{"compound": "low-cristobalite SiO2(101) with 4.9 single silanol groups per square nanometre", "system": "reaction O-H* + ReF6 → O-ReF5* + HF (first ligand exchange), 1.63 nm² simulation cell", "method": "r²SCAN+rVV10", "remark": "not checked against measurements", "adsorption energy before reaction (negative if bound) [eV]": -0.39, "reaction energy (from the separated reactants to the separated products) [eV]": -0.33, "reaction energy (from the separated reactants to the separated products, at the best site found) [eV]": -0.41, "reaction energy (from the separated reactants to the adsorbed products, before desorption) [eV]": -0.33, "desorption energy of the gaseous product [eV]": 0.00}
{"compound": "(2×1) Si(100) with one chlorine atom chemisorbed on each atom of the surface dimers", "system": "etch step FNO(g) → F (held as an anion, near the surface but with no covalent bond to it) + NO (near the surface, with no covalent bond to it), with none of the surface's bonds parted, where the NO is held as a cation (the first reaction of FNO near the Si-Si back bond of (*Si)2(*SiCl)SiCl), lateral cell size: 1.18 nm²", "method": "r²SCAN+rVV10", "remark": "not checked against measurements", "adsorption energy before reaction (negative if bound) [eV]": -0.21, "reaction energy (from the separated reactants to the product) [eV]": -0.26}
{"compound": "clean germanium (111) surface with a 2×2 array of adatoms", "system": "reaction SiH2Br2(g) → SiH2Br* + Br* (dissociative adsorption; SiH2Br goes to the Ge rest atom and Br to the Ge adatom) at an adatom and the nearest rest atom (bare Ge and bare Ge), 1.66 nm² simulation cell", "method": "r²SCAN+rVV10", "remark": "not checked against measurements", "adsorption energy before reaction (negative if bound) [eV]": -0.44, "reaction energy (from the separated reactants to the product) [eV]": -1.31}